DFT results

formula; system; method; remark; result
gas-phase abstraction TiCpCl3 + GeH3 → TiCpCl2 + GeH3Cl; -; ωB97X-D3(BJ); -; "Ti-Cl distance (reacting bond in the first reactant) 2.21 Å; Ti-Cl Mayer bond order (reacting bond in the first reactant) 1.14; Hirshfeld charge on the Ti in the first reactant 0.35 e"
the reactant complex of the gas-phase protolysis TiCp(OH)2Cl + H2O → TiCp(OH)3 + HCl; singlet; ωB97X-D3(BJ); -; "Ti-Cl distance (bond that the reaction breaks) 2.27 Å; Ti-Cl Mayer bond order (bond that the reaction breaks) 0.98; H-O distance (bond that the reaction breaks) 0.97 Å; H-O Mayer bond order (bond that the reaction breaks) 0.97; Ti-O distance (bond that the reaction forms) 3.28 Å; Ti-O Mayer bond order (bond that the reaction forms) 0.10"
product complex for the gas-phase ligand-exchange reaction Ti(CH3)Cl3 + Al(C2H5)3 → Ti(C2H5)(CH3)Cl2 + Al(C2H5)2Cl; singlet; ωB97X-D3(BJ); -; "Ti-Cl distance (bond that the reaction breaks) 2.50 Å; Ti-Cl Mayer bond order (bond that the reaction breaks) 0.55; Al-C distance (bond that the reaction breaks) 4.60 Å; Al-C Mayer bond order (bond that the reaction breaks) 0.00; Ti-C distance (bond that the reaction forms) 2.03 Å; Ti-C Mayer bond order (bond that the reaction forms) 1.15"
gaseous TiCl3(dmp)⁺; doublet, cation of: trichloro(3-dimethylaminopropyl)titanium; ωB97X-D3(BJ); the ion is at best metastable; "Ti-Cl distance (center to ligand) 2.148 Å; Ti-C distance (center to ligand) 2.758 Å; Ti-N distance 2.116 Å; smallest C-Ti-Cl angle 78 degrees; largest C-Ti-Cl angle 173 degrees; C-Ti-N angle 76 degrees"
intermediate of the gas-phase protolysis TiCpCl3 + N2H4 → Ti(NH2NH)CpCl2 + HCl; singlet, whose only reacting bonds are the old H-N and the new Ti-N; ωB97X-D3(BJ); -; "Ti-Cl distance (bond that the reaction breaks) 4.19 Å; Ti-Cl Mayer bond order (bond that the reaction breaks) 0.00; H-N distance (bond that the reaction breaks) 1.05 Å; H-N Mayer bond order (bond that the reaction breaks) 0.82; Ti-N distance (bond that the reaction forms) 2.09 Å; Ti-N Mayer bond order (bond that the reaction forms) 1.22"